Crystal  Symmetry  Case  measured  Theory  Remark  Surface energy [J/m²]
La$_3$Cu$_3$BiSb$_3$(001) surface  C2, No. 5  -  -  DFT-r2SCAN  -  1.00
Li$_2$Pd$_2$H$_3$(100) surface  Cmmm, No. 65  -  -  DFT-r2SCAN  perhaps lowered by a distortion  0.78
ScTi3Zn4  Im-3m  (110) surface  -  DFT-PBEsol  -  1.84
Sc3ZrN3  Cm  (001) surface  -  DFT-r2SCAN  -  1.74
nickel metavanadate(11$\bar{1}$) surface  P2$_1$/c, No. 14  -  -  r2SCAN+U  -  0.64
CsGe$_2$Cl$_5$(010) surface  Pmn2$_1$, No. 31  -  -  r2SCAN+rVV10  -  0.15
Mo$_4$ReSi$_3$(210) surface  I4/mcm, No. 140  -  -  DFT-r2SCAN  -  2.50
Li$_2$InAl(201) surface  Pmma, No. 51  -  -  DFT-r2SCAN  -  0.65
Mn$_3$Cu$_2$As$_3$(114) surface  I4/mmm, No. 139  -  -  DFT-r2SCAN  -  0.81
lithium metavanadate(100) surface  Pbcn, No. 60  -  -  DFT-r2SCAN  perhaps lowered by a distortion  0.49
Co$_4$Ga$_2$O$_9$(0001) surface  P$\bar{3}$c1, No. 165  spin-paired calculation  -  DFT-r2SCAN  -  1.61
Sc$_3$ReOs$_2$Ge$_2$B(010) surface  Amm2, No. 38  -  -  DFT-r2SCAN  -  2.04
chalcopyrite ZnGeSb$_2$(111) surface  -  -  -  r2SCAN+rVV10  may be polar  0.76
AlGaTc2Si2  C2  (100) slab  -  DFT-r2SCAN  -  2.13
Ag  Fm-3m  (331) surface  Ag (Fm-3m): mean surface energy 1.14 J/m² (crystal-vapor)  DFT-r2SCAN  -  1.04
C11b niobium disilicide(105) surface  I4/mmm, No. 139  -  -  DFT-r2SCAN  -  1.85
PbSc2O2  I4/mmm  (103) surface  -  DFT-r2SCAN  -  0.83
YIn11N12  Pmc21  (210) surface  -  r2SCAN+rVV10  -  1.69
cesium phosphate(011) surface  Pnma, No. 62  -  -  DFT-r2SCAN  -  0.20
KTaSe3  P63/mmc  (11-21) surface  -  r2SCAN+rVV10  perhaps lowered by a distortion  0.24
Y2BiSe4  Imma  (112) surface  -  DFT-r2SCAN  -  0.34
Ni$_2$In$_2$O$_7$(111) surface  Fd$\bar{3}$m, No. 227  spin-paired calculation  -  r2SCAN+U  may be polar  1.62
TlHg$_3$Cd$_3$SnSb$_3$Se$_{12}$(10$\bar{1}$1) surface  R3, No. 146  -  -  r2SCAN+rVV10  may be polar  0.52
SrCu$_4$Zn$_2$(010) surface  Pnma, No. 62  -  -  DFT-r2SCAN  -  0.94